First-principles data

1. HfSnGe2O8 in I-4, Ga substituting for Ge (site 1 of 2), 1 in 8: r²SCAN total magnetic moment per cell 1 μ_B, maximum atom-resolved spin moment 0.099 μ_B